Simulation summary

1. Ba2SnTe3 (space group C2/c): optB86b-vdW (remark: doubtful: it includes the strain energy of another functional's geometry) ΔEf -1.3 eV per atom
2. cubic As1 Rh4 Sb3 Zr4 (space group No. 215): PBEsol (remark: without LO-TO splitting) top zone-centre optical mode 234 1/cm
3. trigonal N2 Zn3 (space group No. 164): r2SCAN reflectivity at 589 nm 24.99 %, refractive index at 589 nm 2.914, optical extinction coefficient at a wavelength of 589 nm 0.470, refractive index at 193 nm 2.079, optical extinction coefficient at a wavelength of 193 nm 1.351
4. monoclinic Mo2 Nb1 Pt2 Si6 (space group No. 8): PBEsol N(E) within ~0.4 eV of EF 0.506 states/eV per atom